Simulation summary

Within DFT (PBEsol), a neutral F vacancy in CaF2 (space group Fm-3m) (24-atom supercell, Ca-rich conditions) is found to have a defect formation enthalpy ΔHf of 0.68 eV.
A neutral Zr vacancy in ordered Zr0.5Ti0.5Si2 (space group Amm2) (pure-element reservoirs, 30-atom supercell) was studied in SevenNet-0 (machine-learned potential), where its defect formation enthalpy ΔHf equals 3.33 eV.